r²SCAN gives SrRhNiBiSb (#129) an enthalpy of formation of -0.6 eV/atom. HSE06 predicts that LiNbN2 (#166) has an enthalpy of formation of -0.8 eV/atom.